formula & space group & method & result \\
\hline
AlAu$_{12}$Ag$_3$ & P4/mmm, no. 123 & DFT (r2SCAN) & 4d-projected electron count per Ag site in the occupied bands 9.9; centre of gravity of the occupied Ag 4d states with respect to the Fermi energy -4.56 eV; 5d-projected electron count per Au site in the occupied bands 9.7; centre of gravity of the occupied Au 5d states with respect to the Fermi energy -4.53 eV; 3p-projected electron count per Al site in the occupied bands 2.5; centre of gravity of the occupied Al 3p states with respect to the Fermi energy -4.66 eV \\
Ga$_3$PdBa$_3$ & Cmcm, no. 63 & DFT (r2SCAN) & 5p-projected electron count per Ba site in the occupied bands 5.9; centre of gravity of the occupied Ba 5p states with respect to the Fermi energy -14.09 eV; 4d-projected electron count per Pd site in the occupied bands 9.4; centre of gravity of the occupied Pd 4d states with respect to the Fermi energy -2.99 eV; 4s-projected electron count per Ga site in the occupied bands 1.4; centre of gravity of the occupied Ga 4s states with respect to the Fermi energy -6.04 eV \\
CuPtNi$_2$ & Cmmm, no. 65 & DFT (r2SCAN) & 3d-projected electron count per Ni site in the occupied bands 8.8; centre of gravity of the occupied Ni 3d states with respect to the Fermi energy -1.80 eV; 5d-projected electron count per Pt site in the occupied bands 9.0; centre of gravity of the occupied Pt 5d states with respect to the Fermi energy -3.98 eV; 3d-projected electron count per Cu site in the occupied bands 9.8; centre of gravity of the occupied Cu 3d states with respect to the Fermi energy -2.65 eV \\
Ni$_2$SbSe$_2$ & P6$_3$/mmc, no. 194 & r2SCAN+rVV10 & 4p-projected electron count per Se site in the occupied bands 4.4; centre of gravity of the occupied Se 4p states with respect to the Fermi energy -3.36 eV \\